{"compound": "ordered Sn0.25Ge1.75C", "space_group": "Cm", "method": "DFT (PBE)", "average C-site bond length (4 nearest neighbors) [Å]": 2.049}
{"compound": "SnGe4C", "space_group": "C2", "method": "DFT (PBEsol)", "average C-site bond length (4 nearest neighbors) [Å]": 2.088}
{"compound": "ordered CGe2.5Si2.5", "space_group": "Pm", "method": "DFT (PBEsol)", "average C-site bond length (4 nearest neighbors) [Å]": 2.111}
{"compound": "CSnO4", "space_group": "P2_1", "method": "DFT (PBE)", "average C-site bond length (4 nearest neighbors) [Å]": 1.402}
{"compound": "CSi3", "space_group": "P2_1/m", "method": "DFT (PBEsol)", "average C-site bond length (4 nearest neighbors) [Å]": 1.948}
{"compound": "C2Si3", "space_group": "C2/m", "method": "DFT (r2SCAN)", "average C-site bond length (4 nearest neighbors) [Å]": 1.814}
{"compound": "Ge13C3", "space_group": "Cm", "method": "DFT (PBE)", "average C-site bond length (4 nearest neighbors) [Å]": 2.175}
{"compound": "CO2", "space_group": "C2/c", "method": "DFT (r2SCAN)", "average C-site bond length (4 nearest neighbors) [Å]": 1.387}
{"compound": "SiC", "space_group": "Cm", "method": "DFT (PBE)", "average C-site bond length (4 nearest neighbors) [Å]": 1.840}
{"compound": "Ge11C", "space_group": "Cm", "method": "DFT (PBE)", "average C-site bond length (4 nearest neighbors) [Å]": 2.180}
{"compound": "GeC3O8", "space_group": "C2", "method": "DFT (PBEsol)", "average C-site bond length (4 nearest neighbors) [Å]": 1.400}
{"compound": "C2SiN4", "space_group": "Pm", "method": "DFT (PBEsol)", "average C-site bond length (4 nearest neighbors) [Å]": 1.517}
{"compound": "CSi11", "space_group": "Cm", "method": "DFT (PBE)", "average C-site bond length (4 nearest neighbors) [Å]": 2.040}
{"compound": "Si3CO8", "space_group": "C2", "method": "DFT (PBEsol)", "average C-site bond length (4 nearest neighbors) [Å]": 1.391}
{"compound": "CSi4", "space_group": "C2", "method": "DFT (PBEsol)", "average C-site bond length (4 nearest neighbors) [Å]": 1.940}
{"compound": "Sn2GeC", "space_group": "Pm", "method": "DFT (PBE)", "average C-site bond length (4 nearest neighbors) [Å]": 2.105}